Mn4Fe2GeSi [P-4m2], at 8 GPa by PBEsol (remark: doubtful) → volume 10.5 Å³/atom
LaZn4In intermetallic [Cmmm, orthorhombic] by PET-OMAD-S (machine-learned potential) → min. optical phonon freq. at Γ (imag. as negative) 41.92 cm-1